GGA-PBEsol predicts that Ba2ZnSi [R3m] has an elastic constant C13 of 4.75 GPa, an elastic constant C33 of 33.15 GPa, an elastic constant C44 of 2.76 GPa, a Drude plasma energy (mean over directions) of 2.303 eV, a Drude plasma energy (in the basal plane) of 2.370 eV and a Drude plasma energy (along c) of 2.163 eV.
r2SCAN+rVV10 predicts that HfV2S4Se2 [P-3m1] has an elastic constant C13 of 11.86 GPa, an elastic constant C33 of 36.84 GPa, an elastic constant C44 of 9.76 GPa, a largest spin moment on one atom of 1.266 μB and a Poisson's ratio (Hill average) of 0.340.
vdW-DF-C09 gives LaFBrI [R3m] an elastic constant C13 of 12.92 GPa, an elastic constant C33 of 30.46 GPa, an elastic constant C44 of 7.78 GPa and a Poisson's ratio (Hill average) of 0.294.
GGA-PBEsol predicts that Ca3ZnN2O [P4/mmm] has an elastic constant C13 of 50.33 GPa, an elastic constant C33 of 237.9 GPa, an elastic constant C44 of 38.68 GPa, a Poisson's ratio (Hill average) of 0.256, a longitudinal speed of sound in a polycrystal of 6.816 km/s and a transverse speed of sound in a polycrystal of 3.902 km/s.
HSE06 predicts that La2PtSe [R-3m] has an elastic constant C13 of 48.89 GPa, an elastic constant C33 of 120.0 GPa, an elastic constant C44 of 13.23 GPa, a Poisson's ratio (Hill average) of 0.357, a longitudinal speed of sound in a polycrystal of 3.451 km/s and a transverse speed of sound in a polycrystal of 1.629 km/s.
LDA predicts that TaSe2H [R3m] has an elastic constant C13 of 12.05 GPa, an elastic constant C33 of 45.02 GPa, an elastic constant C44 of 15.18 GPa and a Poisson's ratio (Hill average) of 0.226.
GGA-PBEsol gives lithium niobate-type magnesium titanium trioxide an elastic constant C13 of 97.77 GPa, an elastic constant C33 of 265.2 GPa, an elastic constant C44 of 73.33 GPa, a Poisson's ratio (Hill average) of 0.289, a longitudinal speed of sound in a polycrystal of 8.487 km/s and a transverse speed of sound in a polycrystal of 4.626 km/s. When MgTiO3 (ilmenite structure, R-3) is measured, the longitudinal speed of sound is 8.38 km/s (polycrystal) and the transverse speed of sound is 4.49 km/s (polycrystal).
GGA-PBEsol gives RbIrSe2 [R3m] an elastic constant C13 of 35.51 GPa, an elastic constant C33 of 79.47 GPa, an elastic constant C44 of 27.30 GPa, a Poisson's ratio (Hill average) of 0.275, a longitudinal speed of sound in a polycrystal of 3.740 km/s and a transverse speed of sound in a polycrystal of 2.084 km/s.
GGA-PBEsol gives Pd2CuIn [P4/mmm] an elastic constant C13 of 136.9 GPa, an elastic constant C33 of 216.6 GPa, an elastic constant C44 of 87.79 GPa, a Poisson's ratio (Hill average) of 0.322, a longitudinal speed of sound in a polycrystal of 4.797 km/s and a transverse speed of sound in a polycrystal of 2.459 km/s.
GGA-PBEsol gives La6MoS12 [R-3] an elastic constant C13 of 39.35 GPa, an elastic constant C33 of 78.82 GPa, an elastic constant C44 of 24.24 GPa, a Poisson's ratio (Hill average) of 0.329, a longitudinal speed of sound in a polycrystal of 4.472 km/s and a transverse speed of sound in a polycrystal of 2.260 km/s.
vdW-DF2 predicts that RbK2I3 [P-3m1] has an elastic constant C13 of 10.03 GPa, an elastic constant C33 of 17.12 GPa, an elastic constant C44 of 10.31 GPa, a Poisson's ratio (Hill average) of 0.283, a longitudinal speed of sound in a polycrystal of 2.567 km/s and a transverse speed of sound in a polycrystal of 1.411 km/s.
r²SCAN gives In2Al2PSb3 [P-4m2] an elastic constant C13 of 41.25 GPa, an elastic constant C33 of 82.35 GPa, an elastic constant C44 of 38.21 GPa, a Poisson's ratio (Hill average) of 0.270, a Vickers hardness (empirical estimate) of 4.527 GPa and a longitudinal speed of sound in a polycrystal of 4.484 km/s.
SOGGA11 gives VNi [P4/mmm] an elastic constant C13 of 118.8 GPa, an elastic constant C33 of 274.8 GPa, an elastic constant C44 of 112.0 GPa, a Poisson's ratio (Hill average) of 0.315, a longitudinal speed of sound in a polycrystal of 6.078 km/s and a transverse speed of sound in a polycrystal of 3.158 km/s.
vdW-DF-C09 gives LiSnSb [P3m1] (remark: doubtful: it relaxed to a cell whose proportions differ from the given one's by over 8%) an elastic constant C13 of 17.18 GPa, an elastic constant C33 of 28.19 GPa, an elastic constant C44 of 16.50 GPa and a Poisson's ratio (Hill average) of 0.283.
PBEsol+D3 gives Ag3SF [R3] an elastic constant C13 of 62.30 GPa, an elastic constant C33 of 79.62 GPa, an elastic constant C44 of 10.29 GPa, a Poisson's ratio (Hill average) of 0.428, a longitudinal speed of sound in a polycrystal of 3.399 km/s and a transverse speed of sound in a polycrystal of 1.202 km/s.
GGA-PBEsol predicts that Ti2InAl [I-4m2] has an elastic constant C13 of 50.72 GPa, an elastic constant C33 of 216.7 GPa, an elastic constant C44 of 57.85 GPa, a Drude plasma energy (mean over directions) of 2.244 eV, a Drude plasma energy (in the basal plane) of 2.066 eV and a Drude plasma energy (along c) of 2.562 eV.
GGA-PBEsol predicts that MnAg3S4 [I-42m] has an elastic constant C13 of 66.13 GPa, an elastic constant C33 of 75.41 GPa, an elastic constant C44 of 12.66 GPa, a largest spin moment on one atom of 1.892 μB, a Poisson's ratio (Hill average) of 0.428 and a longitudinal speed of sound in a polycrystal of 4.120 km/s.
GGA-PBEsol predicts that Ti2PtPd [P4/mmm] has an elastic constant C13 of 152.8 GPa, an elastic constant C33 of 321.6 GPa, an elastic constant C44 of 103.8 GPa, a Drude plasma energy (mean over directions) of 5.907 eV, a Drude plasma energy (in the basal plane) of 5.585 eV and a Drude plasma energy (along c) of 6.504 eV.
GGA-PBEsol gives Zn2Cd3S3Se2 [R3m] an elastic constant C13 of 42.97 GPa, an elastic constant C33 of 113.7 GPa, an elastic constant C44 of 16.66 GPa, a Poisson's ratio (Hill average) of 0.351, a longitudinal speed of sound in a polycrystal of 4.154 km/s and a transverse speed of sound in a polycrystal of 1.989 km/s.
HSE06 predicts that Sr4ZnS5 [I4/mmm] has an elastic constant C13 of 25.20 GPa, an elastic constant C33 of 115.4 GPa, an elastic constant C44 of 27.00 GPa, a Poisson's ratio (Hill average) of 0.240, a longitudinal speed of sound in a polycrystal of 5.072 km/s and a transverse speed of sound in a polycrystal of 2.966 km/s.
GGA-PBEsol predicts that Ba4H4At3I [I4mm] has an elastic constant C13 of 18.60 GPa, an elastic constant C33 of 31.28 GPa, an elastic constant C44 of 18.08 GPa, a Poisson's ratio (Hill average) of 0.251, a longitudinal speed of sound in a polycrystal of 2.765 km/s and a transverse speed of sound in a polycrystal of 1.594 km/s.
GGA-PBEsol gives Cd7ZnSe8 [P3m1] an elastic constant C13 of 38.09 GPa, an elastic constant C33 of 88.40 GPa, an elastic constant C44 of 13.50 GPa, a Poisson's ratio (Hill average) of 0.365, a longitudinal speed of sound in a polycrystal of 3.621 km/s and a transverse speed of sound in a polycrystal of 1.671 km/s.
GGA-PBEsol predicts that Y2SbTe [R3m] has an elastic constant C13 of 49.13 GPa, an elastic constant C33 of 115.9 GPa, an elastic constant C44 of 51.31 GPa, a Drude plasma energy (mean over directions) of 2.975 eV, a Drude plasma energy (in the basal plane) of 3.363 eV and a Drude plasma energy (along c) of 1.986 eV.
HSE06 gives LiCu2SbS4 [I-42m] an elastic constant C13 of 44.68 GPa, an elastic constant C33 of 77.71 GPa, an elastic constant C44 of 34.18 GPa, a Poisson's ratio (Hill average) of 0.304, a longitudinal speed of sound in a polycrystal of 4.638 km/s and a transverse speed of sound in a polycrystal of 2.463 km/s.
HSE06 predicts that Ca3Al [P-6m2] has an elastic constant C13 of 9.08 GPa, an elastic constant C33 of 56.43 GPa, an elastic constant C44 of 7.84 GPa and a Poisson's ratio (Hill average) of 0.322.
HSE06+D3(BJ) predicts that In3GaSe3S [R3m] has an elastic constant C13 of 15.66 GPa, an elastic constant C33 of 44.62 GPa, an elastic constant C44 of 13.14 GPa and a Poisson's ratio (Hill average) of 0.261.
GGA-PBEsol predicts that InScO2 [R-3m] has an elastic constant C13 of 97.02 GPa, an elastic constant C33 of 282.6 GPa, an elastic constant C44 of 34.44 GPa, a Poisson's ratio (Hill average) of 0.337, a longitudinal speed of sound in a polycrystal of 5.883 km/s and a transverse speed of sound in a polycrystal of 2.916 km/s.
GGA-PBEsol predicts that Li2Sr2PAs [P-6m2] has an elastic constant C13 of 24.10 GPa, an elastic constant C33 of 68.80 GPa, an elastic constant C44 of 38.80 GPa, a Poisson's ratio (Hill average) of 0.177, a longitudinal speed of sound in a polycrystal of 5.093 km/s and a transverse speed of sound in a polycrystal of 3.191 km/s.
GFN1-xTB (tight binding) predicts that silver tetraiodocadmate [P-42m] has an elastic constant C13 of 11.19 GPa, an elastic constant C33 of 20.30 GPa, an elastic constant C44 of 9.03 GPa, a Poisson's ratio (Hill average) of 0.302, a longitudinal speed of sound in a polycrystal of 2.031 km/s and a transverse speed of sound in a polycrystal of 1.081 km/s.
GGA-PBEsol gives TaRh2Zn [I4/mmm] an elastic constant C13 of 215.2 GPa, an elastic constant C33 of 327.3 GPa, an elastic constant C44 of 119.6 GPa, a Poisson's ratio (Hill average) of 0.334, a longitudinal speed of sound in a polycrystal of 5.262 km/s and a transverse speed of sound in a polycrystal of 2.628 km/s.
GGA-PBEsol gives LiMg2NS [P4/mmm] an elastic constant C13 of 35.63 GPa, an elastic constant C33 of 146.6 GPa, an elastic constant C44 of 61.23 GPa, a median energy of the optical transitions of 5.698 eV, a Poisson's ratio (Hill average) of 0.185 and a longitudinal speed of sound in a polycrystal of 8.410 km/s.
HSE06 predicts that NiAu2Zn [P4/mmm] has an elastic constant C13 of 129.9 GPa, an elastic constant C33 of 182.2 GPa, an elastic constant C44 of 75.84 GPa, a Poisson's ratio (Hill average) of 0.350, a longitudinal speed of sound in a polycrystal of 3.867 km/s and a transverse speed of sound in a polycrystal of 1.856 km/s.